DFT (PBEsol) gives PbAsO3 in Fm-3m, No. 225 a volume of 12 Å³ per atom.